DFT results

A Ti–Ge defect pair (Ti_{Al}–Ge_{Al}) in α-Al₂O₃ [#167] was studied in HSE06, where its binding energy E_b (E_F at the VBM, positive if bound) equals -0.37 eV, its binding energy E_b (E_F at midgap, positive if bound) equals 0.07 eV and its binding energy E_b (neutral defects, positive if bound) equals 0.21 eV.